[HSE06 on r2SCAN geometries] amorphous InGaZnO4 of low density (5.24 g/cm³), O atom (bonded to 3 In; 2.21 Å from the defect) at an O vacancy (charge 0; the missing O was bonded to 3 In and 1 Zn; nearest metals In at 1.5 Å, In at 2.0 Å, Zn at 2.8 Å, In at 2.8 Å and In at 3.3 Å) (remark: such values missed their lab check; a learned potential made the glass): quadrupole coupling C_Q of ¹⁷O = -3.99 MHz